{"compound": "bare Rh(111)", "system": "surface Rh atom (bonded to 9 Rh, and to Cl of the adsorbate; level with the adsorbate-free surface's top heavy atom; one of 6 alike) beside the adsorbed product of the step TiCl3* → TiCl2* + Cl* (earlier: TiCl4 dissociates at its bond to Cl), coverage 1.01 per nm²", "method": "r2SCAN ΔSCF on r2SCAN+rVV10 geometries", "remark": "its lab check passed, but had no case like this; the product may have lower forms", "Rh 3d5/2 core-level binding energy relative to EF (calibrated against one experimental peak) [eV]": 306.89, "ΔBE(Rh 3d5/2) vs. the substrate peak [eV]": -0.33, "Rh 3d5/2 CLS in the initial-state approximation, relative to the substrate peak [eV]": -0.39, "final-state term of ΔEB(Rh 3d5/2) relative to the substrate peak [eV]": 0.06}